DFT results

Sr2Cu3Si5 (space group Ibam) was studied in r2SCAN, where its electrons per atom (filled shells, Cu 3d) equals 9.7, its band centre from the Fermi level (filled shells, Cu 3d) equals -3.73 eV, its electrons per atom (filled shells, Si 3p) equals 3.2 and its band centre from the Fermi level (filled shells, Si 3p) equals -3.51 eV. Within r²SCAN+rVV10, Cs5LiAs2 (space group P6_3/mmc) is found to have an electrons per atom (filled shells, Cs 5p) of 5.9, a band centre from the valence band top (filled shells, Cs 5p) of -10.01 eV, an electrons per atom (filled shells, As 4s) of 1.8, a band centre from the valence band top (filled shells, As 4s) of -8.57 eV, an electrons per atom (filled shells, As 4p) of 4.8 and a band centre from the valence band top (filled shells, As 4p) of -0.58 eV. LaAuAl6 (space group P4/mmm) was studied in r2SCAN, where its electrons per atom (filled shells, La 5d) equals 2.2, its band centre from the Fermi level (filled shells, La 5d) equals -2.85 eV, its electrons per atom (filled shells, La 4f) equals 0.2, its band centre from the Fermi level (filled shells, La 4f) equals -1.37 eV, its electrons per atom (filled shells, Au 5d) equals 9.5 and its band centre from the Fermi level (filled shells, Au 5d) equals -6.76 eV. Within r2SCAN, HfZrTiNi3PdAs4 (space group Pm) is found to have an electrons per atom (filled shells, Ni 3d) of 8.9, a band centre from the Fermi level (filled shells, Ni 3d) of -2.31 eV, an electrons per atom (filled shells, Pd 4d) of 9.1, a band centre from the Fermi level (filled shells, Pd 4d) of -4.02 eV, an electrons per atom (filled shells, As 4s) of 1.6 and a band centre from the Fermi level (filled shells, As 4s) of -12.31 eV. LaTaN3 (space group P21/c) was studied in r2SCAN, where its electrons per atom (filled shells, La 5d) equals 1.4, its band centre from the valence band top (filled shells, La 5d) equals -3.45 eV, its electrons per atom (filled shells, La 4f) equals 0.2, its band centre from the valence band top (filled shells, La 4f) equals -2.28 eV, its electrons per atom (filled shells, Ta 5d) equals 2.7 and its band centre from the valence band top (filled shells, Ta 5d) equals -4.18 eV. La6IrPt2N (space group P2_1/c) was studied in r2SCAN, where its electrons per atom (filled shells, La 5d) equals 2.0, its band centre from the Fermi level (filled shells, La 5d) equals -2.26 eV, its electrons per atom (filled shells, La 4f) equals 0.2, its band centre from the Fermi level (filled shells, La 4f) equals -2.29 eV, its electrons per atom (filled shells, Ir 5d) equals 8.0 and its band centre from the Fermi level (filled shells, Ir 5d) equals -2.81 eV. Rb2TeSe2 (space group Cmc2_1) was studied in r²SCAN+rVV10, where its electrons per atom (filled shells, Se 4p) equals 4.8 and its band centre from the valence band top (filled shells, Se 4p) equals -1.83 eV. Ba2ZnPuS5 (space group Cmc2_1) was studied in r²SCAN+rVV10, where its electrons per atom (filled shells, Ba 5p) equals 6.0, its band centre from the valence band top (filled shells, Ba 5p) equals -11.86 eV, its electrons per atom (filled shells, Zn 3d) equals 10, its band centre from the valence band top (filled shells, Zn 3d) equals -6.12 eV, its electrons per atom (filled shells, Pu 6d) equals 2.5 and its electrons per atom (filled shells, Pu 5f) equals 5.1.